First-principles data

RPBE on rescaled r2SCAN geometries gives a neutral Ta monovacancy (V_Ta) in tantalum nitride Ta5N6 (No. 193) (the lowest of the inequivalent Ta sites, removed Ta referred to the pure element) (remark: not checked against measurements; the real crystal is probably full of vacancies, unlike this ideal one) a formation energy of -0.22 eV. r2SCAN gives a neutral N monovacancy (V_N) in titanium tantalum nitride TiTaN2 (No. 141) (removed N referred to the pure element) (remark: not checked against measurements; the real crystal is probably full of vacancies, unlike this ideal one) a formation energy of 1.75 eV.